Computed values

SevenNet-l3i5 (machine-learned potential) gives HfTi<sub>3</sub>S<sub>4</sub>O<sub>4</sub> in No. 65 an average volume per atom of 15.2 Å³/atom. DFT-r2SCAN predicts that the (010) surface of Cd2HgS2Se in Cm (4.1 Å film) has a mean nearest-neighbour distance of 2.487 Å, a film thickness t from the outermost nuclear positions of 2.764 Å and a shortest interatomic distance of 2.462 Å. DFT-PBE predicts that a (100)-oriented surface of B27 TiSi (13.1 Å thick) has a work function of 2.94 eV. DFT-HSE06 predicts that InGa<sub>3</sub>TeSe<sub>3</sub> in No. 156 has a calculated largest energy gap near the Fermi level of 0.584 eV and a calculated electronic gap between occupied and empty levels of 0.584 eV. RPBE gives a (010)-oriented surface of ordered Hf<sub>0.5</sub>Ti<sub>0.5</sub>Si<sub>2</sub> in No. 38 (3.6 Å thick) a work function of 4.31 eV. PET-OMAD-S (machine-learned potential) predicts that a (111)-oriented surface of Rh (8.7 Å thick) has a specific surface energy of 2.17 J/m2. DFT-PBE predicts that ScSbSeTe<sub>2</sub> in No. 160 (remark: doubtful: it includes the strain energy of another functional's geometry) has an E<sub>f</sub> of -0.75 eV/atom. DFT-PBE predicts that a (100)-oriented surface of ScNi<sub>2</sub>Si<sub>2</sub> in No. 139 (7.6 Å thick) has a work function of 4.43 eV.